First-principles data

Calculations on Hf$_6$GeAs$_2$ (P-62m, no. 189) with DFT-r2SCAN yield an E$_f$ of -0.79 eV/atom.
With DFT-PBEsol, we obtain for SnGe$_6$SeS$_4$Te$_2$ (Imm2, no. 44) an E$_f$ of -0.19 eV/atom.
With mBEEF, we obtain for Y$_2$SiSe (R-3m, no. 166) (remark: doubtful: it includes the strain energy of another functional's geometry) an E$_f$ of -1.45 eV/atom.
Calculations on AlCoGe (P4/nmm, no. 129) with DFT-PBEsol yield an E$_f$ of -0.38 eV/atom.